{"compound": "rutile SnO₂", "space_group": "#136", "system": "(001) in-plane biaxial strain of -4.5%", "observed": "SnO2 (P42/mnm): band gap = 3.5 eV (n-type electrode)", "method": "HSE06@PBE", "calculated smallest valence-to-conduction band gap at the same k-point [eV]": 3.203}